Computed values

| formula | symmetry | system | functional | result |
|---|---|---|---|---|
| YLuO3 | R-3 | (0001) surface, 5.0 Å film | MACE-MPA-0 (machine-learned potential) | E_surf 1.44 J/m² |
| calcium iron nitride Ca3FeN3 | Cmcm | - | vdW-DF-cx | N(E) within ~0.4 eV of E_F 0.393 states/eV per atom; spin polarization P close to the Fermi level 12.64 %; largest atomic spin magnetic moment 1.962 μB |
| tantalum nitride Ta4N5 | - | (100) slab, ~14 Å thick, outermost N replaced by O | optPBE-vdW | N(E) within ~0.2 eV of E_F 0.341 states/eV per atom |
| rhombohedral BiFeO3 | R3c | Lu substituting for Bi, 1 in 8 | DFT-PBEsol | total spin magnetic moment of the cell 0.000 μB; largest atomic spin magnetic moment 3.529 μB |
| intermetallic Y2ZnSn | P21/m | (010) surface plane, 8.4 Å slab | DFT-PBEsol | N(E) within ~0.2 eV of E_F 0.995 states/eV per atom |
| In5P3As2 | C2 | (100) surface plane, 4.7 Å slab | EV93 | work function φ 3.80 eV |
| strontium orthosilicate | Fddd | (001) surface plane, 16.1 Å slab | HISS | calculated bandgap energy 5.76 eV |
| ruthenium iridium silicide RuIr3Si2 | Pmc21 | Ni_Si (10-fold site), 25% Ni-doped | r2SCAN+SOC | N(E) within ~0.4 eV of E_F 0.741 states/eV per atom |
| intermetallic TiW7 | P-4m2 | Ag_Ti, sublattice concentration 1/4 | DFT-HSE06 | substitution energy 3.20 eV |
| intermetallic Sr3CuSn3 | P-1 | Ca_Sr (14-fold site), sublattice concentration 1/12 | r2SCAN+D3(BJ)-ATM | N(E) within ~0.4 eV of E_F 0.306 states/eV per atom |
| CsTlCu2Ti2Se6 | Pm | - | DFT-PBEsol | V/N 23.6 Å³/atom |
| LaAuO3 | P21/m | (100) surface, 3.8 Å film | DFT-r2SCAN | E_vac − E_VBM 4.28 eV |